Simulation summary

r2SCAN+rVV10 predicts that Ta4MoSe10 (R3m) has a transport spin polarisation of 0.0 %. r2SCAN gives Na3Ce3TiS8 (R-3m) a transport spin polarisation of 100 %. r2SCAN+rVV10 predicts that C26H18Mn4N20O10 (P-1) has a transport spin polarisation of 93 %. r2SCAN gives Ca2PaH8 (Immm) a transport spin polarisation of 98 %. r2SCAN+rVV10 gives Fr2KCu2Cl6 (C2/m) a transport spin polarisation of -100 %. r2SCAN+U predicts that RbNiTc2O8 (C2/m) has a transport spin polarisation of -100 %. r2SCAN predicts that RbSr2F6 (Fmmm) has a transport spin polarisation of -100 %. r2SCAN+rVV10 predicts that K4Ce3MnSe8 (R-3m) has a transport spin polarisation of 100 %. r2SCAN+rVV10 predicts that Na2CeSnCl8 (P2/m) has a transport spin polarisation of -80 %. r2SCAN+rVV10 gives Fr2U3S6 (C2/m) a transport spin polarisation of 100 %. r2SCAN+U+rVV10 gives Tl3Cr2Cl7 (I4/mmm) a transport spin polarisation of 100 %. r2SCAN predicts that ordered Sr0.5Ca1.5RuO4 (Iba2) has a transport spin polarisation of -100 %. r2SCAN gives Sc3SnCN (P-3m1) a transport spin polarisation of 0.0 %. r2SCAN+rVV10 gives C45H27EuO6 (P1) a transport spin polarisation of 67 %. r2SCAN+U gives Li2PaPuCl8 (P-1) a transport spin polarisation of 100 %. r2SCAN+rVV10 predicts that RbEu2Cl6 (P-31m) has a transport spin polarisation of 100 %.